Tl₂TaRb₅As₄ in Pnma, orthorhombic / r2SCAN+rVV10 / net spin moment 0.00 μ_B/atom
ZrScN₂ in R3̄m, rhombohedral / r2SCAN meta-GGA / net spin moment 0.00 μ_B/atom
GaBiGe₂Te₆ in R3, rhombohedral / r2SCAN+rVV10 / net spin moment 0.00 μ_B/atom
RhGeTe in Pbca, orthorhombic / r2SCAN meta-GGA / net spin moment 0.00 μ_B/atom
caesium aluminate (CsAlO₂) in I4₁/amd, tetragonal / r2SCAN meta-GGA / net spin moment 0.00 μ_B/atom
SrCs₃SiSe₂S₂I in P2₁/c, monoclinic / r2SCAN meta-GGA / net spin moment 0.00 μ_B/atom
MgSn4Se5 in I4/m / r2SCAN+rVV10 / net spin moment 0.00 μ_B/atom
ZnCu₄S₅ in P3m1, trigonal / r2SCAN meta-GGA / net spin moment 0.00 μ_B/atom
CuAu-ordered CuInTe2 in P-4m2 / r2SCAN meta-GGA / net spin moment 0.00 μ_B/atom
Hf₃Cs₃Ge₃SbO₁₆ in R3m, rhombohedral / r2SCANh / net spin moment 0.00 μ_B/atom
Be₂NiY in R3̄m, rhombohedral / r2SCAN meta-GGA / net spin moment 0.00 μ_B/atom
Pt₂ZnO₅ in Pmn2₁, orthorhombic / DFT (PBEsol) / net spin moment 0.00 μ_B/atom
Sc₂CS in P6₃/mmc, hexagonal / r2SCAN meta-GGA / net spin moment 0.00 μ_B/atom
VZr₁₁O₂₄ in P1, triclinic / r2SCAN+U (remark: the magnetic order is undecided) / net spin moment 0.03 μ_B/atom
CoRePa in Imma, orthorhombic / r2SCAN meta-GGA / net spin moment 0.00 μ_B/atom
silver metasilicate (Ag₂SiO₃) in P2₁/c, monoclinic / r2SCAN meta-GGA / net spin moment 0.00 μ_B/atom
MoCu₃O₆ in Pa3̄, cubic / r2SCAN meta-GGA / net spin moment 0.00 μ_B/atom
Zr₂ScMgN₄ in P4/mmm, tetragonal / r2SCAN meta-GGA / net spin moment 0.00 μ_B/atom
Hf6Fe15Ga8 in Fm-3m / r2SCAN meta-GGA / net spin moment 0.81 μ_B/atom
TaWSi4 in P4/mmm / r2SCANh / net spin moment 0.00 μ_B/atom
Li2FeCoAs2 in P-4m2 / r2SCAN meta-GGA / net spin moment 0.00 μ_B/atom
mercury(I) molybdate (Hg₂MoO₄) in P2₁/c, monoclinic / HSE06 hybrid DFT / net spin moment 0.00 μ_B/atom
Sn₂As₃P in Imm2, orthorhombic / r2SCAN meta-GGA / net spin moment 0.00 μ_B/atom
Zn₇Al₂Br₄O₁₄H₁₄Cl₂F₄ in P1̄, triclinic / r2SCAN+rVV10 / net spin moment 0.00 μ_B/atom
Mn₄N₃ in I4/mmm, tetragonal / r2SCAN meta-GGA / net spin moment 0.11 μ_B/atom
InY₃Te₆ in R3, rhombohedral / r2SCAN meta-GGA / net spin moment 0.00 μ_B/atom
Au₆Ag₉KRb₂ in Cmmm, orthorhombic / r2SCAN meta-GGA / net spin moment 0.00 μ_B/atom
GaMgSiN₃ in Cc, monoclinic / r2SCAN meta-GGA / net spin moment 0.00 μ_B/atom
Al2O3 in Pna21 / r2SCAN meta-GGA / net spin moment 0.00 μ_B/atom
Sr2HfSi2O8 in R-3m / r2SCAN+rVV10 / net spin moment 0.00 μ_B/atom
Rh₂B in Pnnm, orthorhombic / r2SCAN meta-GGA / net spin moment 0.00 μ_B/atom
ZnCdSbAs in P2₁/c, monoclinic / r2SCAN meta-GGA / net spin moment 0.00 μ_B/atom